DFT results

Q: What does PET-MAD-S 1.6 (machine-learned potential) give for Ba₂Mg₃Ge in R3̄m?
A: The formation energy per atom is -0.23 eV per atom.

Q: What does GGA-PBEsol give for MgAgSn in F4̄3m?
A: The volume per atom is 22.3 Å³ per atom.

Q: What does HLE16 give for Pb₂LaNbO₆ in I4/m?
A: The orientationally averaged electronic relative permittivity εr,∞ is 5.889, the mean long-wavelength refractive index is 2.427 and the refractive index difference ne − no is 0.082.

Task: estimate the PET-MAD-S 1.6 (machine-learned potential) result for Ba₂Zn₃Al in Cm.
Answer: volume per atom 27.1 Å³ per atom